Calculated properties

Q: What does DD-RSH-CAM give for W_Zn in ZnSe (zinc monoselenide)?
A: The nearest-neighbour distance dNN of W (neighbour: Se), charge -1 is 2.51 Å and the W off-site displacement, q = -1 is 0.26 Å.